Computed values

crystal; symmetry; system; method; largest local d moment surviving at long times in the paramagnet [Bohr magnetons]; largest unscreened (instantaneous) d-shell local moment [Bohr magnetons]
V2Pt9Ag; P4/mmm; neutral Pt vacancy (site 2 of 4), 24-atom cell; PBEsol+DMFT; 0.706; 1.988
HNiOF; R3m; point defect Bi_{Ni}, substituted fraction x = 1/7; PBEsol+DMFT; 1.918; 1.940